| Crystal | Space group | System | Theory | Remark | Total magnetization of the cell [μ_B] | Largest on-site spin moment [μ_B] |
|---|---|---|---|---|---|---|
| 2H-WSe2 | P63/mmc, no. 194 | As_Se defect, +4.5% biaxial strain in the (0001) plane, 1/16 doping | DFT-LDA | doubtful | 0.000 | 0.000 |